## Cd4SnSiO8 in P2/m, keeping the Zn4SnSiO8 lattice
GGA-PBE results
average nearest-neighbour interatomic distance: 1.968 Å
mean radius of the first coordination shell around the cadmium site: 2.199 Å

## MoCoSiGe in Pmm2, keeping the MoRuSiGe lattice
GGA-PBEsol results
electronic density of states near the Fermi level (within about 0.4 eV): 0.803 states/eV per atom
spin polarisation of the electronic states near the Fermi level: -2.04 %
max. atomic spin moment m_s: 0.309 μB

## A15 V3Sn, biaxial ε_∥ = +0.5%, (001) plane
GGA-PBE results
electronic density of states near the Fermi level (within about 0.2 eV): 1.483 states/eV per atom
elastic strain energy: 0.301 meV per atom
average of the two in-plane principal stresses (tension taken as positive): 0.870 GPa

## Ba2Pd4PAs3 in P4mm
PW91 results
remark: doubtful: it includes the strain energy of another functional's geometry
ΔH_f: -0.79 eV/atom